[HSE06] CeTiO3Cl (#12): theoretical least direct gap = 2.64 eV